Computed values

| Compound | Space group | Case | Theory | Remark | Result |
|---|---|---|---|---|---|
| Sn<sub>2</sub>Ba<sub>3</sub>O<sub>7</sub> | Cmmm, No. 65 | (100) in-plane biaxial strain of -2.4%, no out-of-plane cell relaxation | r²SCAN | - | total energy per atom referenced to zero strain 11.28 meV per atom; average in-plane normal stress (+ tensile, − compressive) -4.802 GPa |
| Ti3Sn | Pm-3m | +1.6% biaxial strain in the (001) plane, other dimensions held | SevenNet-0 (machine-learned potential) | - | total energy per atom referenced to zero strain 6.176 meV per atom; average in-plane normal stress (+ tensile, − compressive) 3.326 GPa |
| ZrBaAs<sub>2</sub> | P6<sub>3</sub>/mmc, No. 194 | (10-10) in-plane biaxial strain of +1%, no out-of-plane cell relaxation | PET-MAD-S 1.6 (machine-learned potential) | - | total energy per atom referenced to zero strain 2.748 meV per atom; average in-plane normal stress (+ tensile, − compressive) 1.583 GPa |
| La<sub>2</sub>GeCl<sub>2</sub> | R-3m, No. 166 | +2.4% (0001) biaxial strain | r2SCAN+D3(BJ) | - | total energy per atom referenced to zero strain 9.376 meV per atom; average in-plane normal stress (+ tensile, − compressive) 2.088 GPa |
| Ni<sub>2</sub>YbAs<sub>2</sub> | I4/mmm, No. 139 | +1% (100) biaxial strain | SevenNet-0 (machine-learned potential) | - | total energy per atom referenced to zero strain 1.414 meV per atom; average in-plane normal stress (+ tensile, − compressive) 1.411 GPa |
| SrSb<sub>4</sub>O<sub>6</sub>Br<sub>2</sub> | I4/mmm, No. 139 | (001) in-plane biaxial strain of +1.5%, no out-of-plane cell relaxation | rVV10 | - | total energy per atom referenced to zero strain 5.039 meV per atom; average in-plane normal stress (+ tensile, − compressive) 2.792 GPa |
| ZnPtHfMg | P4<sub>2</sub>/mmc, No. 131 | +3.6% (001) biaxial strain | GGA-PBEsol | doubtful | total energy per atom referenced to zero strain 12.64 meV per atom |
| AlIn<sub>5</sub>N<sub>4</sub>P<sub>2</sub> | P3m1, No. 156 | +1% [11-20] uniaxial strain | PET-OMat-S (machine-learned potential) | - | total energy per atom referenced to zero strain 0.434 meV per atom; tension-positive uniaxial stress 0.813 GPa |
| SrSnO3 | Imma | +2% biaxial strain in the (100) plane | r²SCAN | doubtful: two programs disagree under PBEsol | total energy per atom referenced to zero strain 10.25 meV per atom |
| La2Y3LuO9 | P3m1 | -2.4% uniaxial strain along [0001] | SevenNet-0 (machine-learned potential) | - | total energy per atom referenced to zero strain 2.746 meV per atom; tension-positive uniaxial stress -2.463 GPa |
| AlGa<sub>2</sub>PAs<sub>2</sub> | Imm2, No. 44 | (010) in-plane biaxial strain of -3%, no out-of-plane cell relaxation | GGA-PBEsol | - | total energy per atom referenced to zero strain 24.64 meV per atom; average in-plane normal stress (+ tensile, − compressive) -6.253 GPa |
| SnCoLa<sub>5</sub> | P4/mmm, No. 123 | -3.6% (001) biaxial strain | MACE-MPA-0 (machine-learned potential) | - | total energy per atom referenced to zero strain 19.09 meV per atom; average in-plane normal stress (+ tensile, − compressive) -3.164 GPa |
| tetradymite-type Bi<sub>2</sub>Te<sub>2</sub>Se | - | +0.75% [1-100] uniaxial strain | MACE-MPA-0+D3(BJ) (machine-learned potential) | - | total energy per atom referenced to zero strain 0.240 meV per atom; tension-positive uniaxial stress 0.318 GPa |
| AlCuZr | Imma, No. 74 | -3% [010] uniaxial strain | PET-OMAD-S (machine-learned potential) | - | total energy per atom referenced to zero strain 8.303 meV per atom; tension-positive uniaxial stress -5.605 GPa |
| Al<sub>3</sub>InP<sub>4</sub> | Amm2, No. 38 | +2% (100) biaxial strain | GGA-PBEsol | - | total energy per atom referenced to zero strain 8.488 meV per atom; average in-plane normal stress (+ tensile, − compressive) 3.127 GPa |
| MoV<sub>2</sub>CrN<sub>4</sub> | P-3m1, No. 164 | (0001) in-plane biaxial strain of +2%, no out-of-plane cell relaxation | PET-OMAD-S (machine-learned potential) | - | total energy per atom referenced to zero strain 15.59 meV per atom; average in-plane normal stress (+ tensile, − compressive) 13.91 GPa |
| Ni<sub>3</sub>CoHf<sub>2</sub>Si<sub>4</sub> | Cm, No. 8 | shear strain of +1.5% between the [001] and [010] directions | PET-OMAD-S (machine-learned potential) | - | total energy per atom referenced to zero strain 0.658 meV per atom; shear stress component 1.064 GPa |
| Ga<sub>2</sub>TeSe<sub>4</sub> | I4/m, No. 87 | +1% [001] uniaxial strain | PET-MAD-S 1.6 (machine-learned potential) | - | total energy per atom referenced to zero strain 0.613 meV per atom; tension-positive uniaxial stress 0.726 GPa |
| Mo<sub>3</sub>W<sub>2</sub>Ta<sub>3</sub> | Immm, No. 71 | uniaxial strain ∥ [010]: +2.4%, transverse dimensions constant | MACE-MPA-0 (machine-learned potential) | - | total energy per atom referenced to zero strain 12.70 meV per atom; tension-positive uniaxial stress 9.834 GPa |
| Ga<sub>4</sub>CoMn<sub>3</sub> | P4/mmm, No. 123 | (110) in-plane biaxial strain of +2%, no out-of-plane cell relaxation | PET-OMat-S (machine-learned potential) | - | total energy per atom referenced to zero strain 7.508 meV per atom; average in-plane normal stress (+ tensile, − compressive) 4.396 GPa |
| WO<sub>3</sub> | P-42<sub>1</sub>m, No. 113 | -0.8% [001] uniaxial strain | PET-OMat-S (machine-learned potential) | doubtful | total energy per atom referenced to zero strain 1.776 meV per atom; tension-positive uniaxial stress -4.795 GPa |
| Sn<sub>2</sub>PdNi<sub>2</sub> | P3m1, No. 156 | +1.5% (0001) biaxial strain | MACE-MPA-0 (machine-learned potential) | - | total energy per atom referenced to zero strain 6.110 meV per atom; average in-plane normal stress (+ tensile, − compressive) 3.771 GPa |
| C<sub>6</sub>H<sub>8</sub>N<sub>2</sub>O<sub>2</sub> | P2<sub>1</sub>/c, No. 14 | +1% (010) biaxial strain | PET-OMAD-S+D3(BJ) (machine-learned potential) | - | total energy per atom referenced to zero strain 0.134 meV per atom; average in-plane normal stress (+ tensile, − compressive) 0.290 GPa |
| In2HfSiO7 | Cm | -0.8% uniaxial strain along [001] | GGA-PBEsol | - | total energy per atom referenced to zero strain 0.336 meV per atom; tension-positive uniaxial stress -0.824 GPa |
| chalcopyrite ZnSnAs2 | I-42d | -0.75% biaxial strain in the (001) plane | PET-OMat-S (machine-learned potential) | - | total energy per atom referenced to zero strain 0.664 meV per atom; average in-plane normal stress (+ tensile, − compressive) -0.551 GPa |
| In5GaSb5As | P3m1 | +1.5% biaxial strain in the (0001) plane, other dimensions held | PET-OMAD-S+D3(BJ) (machine-learned potential) | - | total energy per atom referenced to zero strain 4.910 meV per atom; average in-plane normal stress (+ tensile, − compressive) 1.638 GPa |
| Ag<sub>2</sub>GeSiTe<sub>4</sub> | Fmm2, No. 42 | -2% [001] uniaxial strain | PET-OMat-S (machine-learned potential) | - | total energy per atom referenced to zero strain 0.738 meV per atom; tension-positive uniaxial stress -0.366 GPa |
| Ge<sub>6</sub>Se<sub>5</sub>Te | C2/m, No. 12 | -3% (010) biaxial strain | MACE-MPA-0 (machine-learned potential) | - | total energy per atom referenced to zero strain 8.702 meV per atom; average in-plane normal stress (+ tensile, − compressive) -2.268 GPa |
| Zn<sub>2</sub>CdMgO<sub>4</sub> | R3m, No. 160 | -2% [0001] uniaxial strain | GGA-PBEsol | - | total energy per atom referenced to zero strain 2.866 meV per atom; tension-positive uniaxial stress -3.276 GPa |
| epsilon-MoO<sub>3</sub> | - | -1.5% [100] uniaxial strain | rev-vdW-DF2 | - | total energy per atom referenced to zero strain 1.568 meV per atom; tension-positive uniaxial stress -2.505 GPa |
| AlAg<sub>2</sub>MgBa | I-4m2, No. 119 | -0.5% [110] uniaxial strain | MACE-MPA-0 (machine-learned potential) | - | total energy per atom referenced to zero strain 0.059 meV per atom; tension-positive uniaxial stress -0.149 GPa |
| Sn<sub>3</sub>TiO<sub>8</sub> | Immm, No. 71 | -1% (001) biaxial strain | MACE-MPA-0 (machine-learned potential) | - | total energy per atom referenced to zero strain 3.587 meV per atom; average in-plane normal stress (+ tensile, − compressive) -4.869 GPa |